DFT results

tetragonal CsRu₂P₂ (I4/mmm) by r²SCAN => bulk modulus 58 GPa
monoclinic AsTe₂ (P2₁/c) by r2SCAN+D4 => bulk modulus 19 GPa